{"formula": "CoCr2O7", "sg": "Cmcm, no. 63", "xc": "PET-OMat, harmonic (on a structure that the potential relaxed and DFT didn't)", "lowest zone-center optical phonon frequency (MLIP, imaginary shown as negative) [cm^-1]": -14, "highest Γ-point phonon frequency without LO-TO splitting (machine-learning potential) [cm^-1]": 952, "lowest phonon frequency at cell-doubling wavevectors from a machine-learning potential (negative if imaginary) [cm^-1]": 7, "maximum phonon frequency (machine-learning potential) [cm^-1]": 994}
{"formula": "TlPbBiF6", "sg": "P3, no. 143", "xc": "a learned potential, harmonic, on a structure that the potential relaxed and DFT didn't", "lowest zone-center optical phonon frequency (MLIP, imaginary shown as negative) [cm^-1]": 27, "highest Γ-point phonon frequency without LO-TO splitting (machine-learning potential) [cm^-1]": 416, "lowest phonon frequency at cell-doubling wavevectors from a machine-learning potential (negative if imaginary) [cm^-1]": 24, "imaginary soft-mode frequency from an ML potential (most negative value, 0 if none) [cm^-1]": 0, "maximum phonon frequency (machine-learning potential) [cm^-1]": 457, "average phonon frequency from a machine-learning interatomic potential [cm^-1]": 174}